As3 Ga6 P1 Sb2 in P1 / PET-OMat-S (machine-learned potential) / mixing energy relative to Ga3As2Sb and Ga3P2Sb in the Imm2 structure: 1.624 meV/atom